Crystal & Space group & Method & Remark & Magnetic moment [Bohr magnetons per atom] \\
\hline
Na₃Mn₂AuO₆ & P-1 & r2SCAN+U+rVV10 & - & 0.00 \\
CuFeCl₄ & Cmcm & r2SCAN+rVV10 & - & 0.00 \\
Ruddlesden–Popper Cs₃Pb₂Br₇ & - & r2SCAN+rVV10 & - & 0.00 \\
La₂AuN & P6₃/mmc & DFT-r2SCAN & - & 0.17 \\
TiTaNb & I4mm & DFT-PBE & - & 0.00 \\
B4 MgS & - & DFT-HSE06 & - & 0.00 \\
BeMnAl₂O₆ & Pmn2₁ & r2SCAN+U & the magnetic order is undecided & 0.00 \\
YMn₆AlSi₅ & P4mm & DFT-r2SCAN & the magnetic order is undecided & 0.35 \\
LiPdHg₂Bi₂ & F222 & DFT-PBE & - & 0.00 \\
BaAgP & I41md & r2SCAN+rVV10 & - & 0.00 \\
CsYSn₂S₆ & P6₃/mcm & DFT-PBE & - & 0.00 \\
NaMnF₅ & C2/m & r2SCAN+U & - & 0.00 \\